First-principles data

- In2O3 [C2/m]: DFT (r2SCAN) a 12.14 Å, lattice parameter b 3.313 Å, cell parameter along the c axis 6.876 Å, D$_{calc}$ 6.949 g/cm3, average nearest-neighbor distance 2.090 Å, conventional unit cell angle β 106.3 degrees [experiment: In2O3 (bixbyite, Ia-3): density 7.12 g/cm³ (theoretical density from X-ray cell)]
- Ga2AlPSb2 [Cm], Te substituting for Sb, 1 in 10: DFT (r2SCAN) a 7.241 Å, lattice parameter b 12.68 Å, cell parameter along the c axis 4.181 Å, average distance from the dopant site to its 4 nearest neighbors 2.745 Å, relative change in mean atomic volume 1.322 %
- tetragonal Ga$_3$PtRu$_2$ [P4/mmm]: DFT (r2SCAN) a 3.047 Å, cell parameter along the c axis 8.950 Å
- antiperovskite Ca3SnO [Pm-3m], C substituting for O, 1 in 8: DFT (r2SCAN) a 4.842 Å, average distance from the dopant site to its 6 nearest neighbors 2.418 Å, relative change in mean atomic volume 1.441 %
- orthorhombic Ir$_4$MnLa$_2$As$_3$ [C222], Sb$_{As}$ (4-fold site), 1 of 9 replaced: DFT (r2SCAN) (remark: not the ground state) a 5.952 Å, lattice parameter b 5.951 Å, cell parameter along the c axis 10.61 Å, average distance from the dopant site to its 4 nearest neighbors 2.646 Å, relative change in mean atomic volume 1.389 %
- cubic ordered Hf$_{0.5}$Zr$_{0.5}$Zn$_2$ [F$\bar{4}$3m], Al$_{Zn}$, 1 of 16 replaced: DFT (r2SCAN) a 7.322 Å, average distance from the dopant site to its 6 nearest neighbors 2.609 Å, relative change in mean atomic volume 0.370 %
- monoclinic In$_3$Zn$_8$La$_3$ [C2/m]: DFT (r2SCAN) a 14.31 Å, lattice parameter b 9.766 Å, cell parameter along the c axis 4.491 Å
- Y2Si2O7 [P21/m], Cr substituting for Si (site 2 of 2), 1 in 8: hybrid DFT (HSE06) a 5.090 Å, lattice parameter b 8.054 Å, cell parameter along the c axis 7.375 Å, average distance from the dopant site to its 4 nearest neighbors 1.746 Å, relative change in mean atomic volume 0.769 %